Simulation summary

Compound; Space group; Method; Remark; Sn2CdO2Cl2–Pb2CdO2Cl2 mixing energy (C2/m endmembers as reference) [meV atom⁻¹]
SnPbCdO2Cl2; Cm; hybrid DFT (HSE06); doubtful: it includes the strain energy of another functional's geometry; -2.298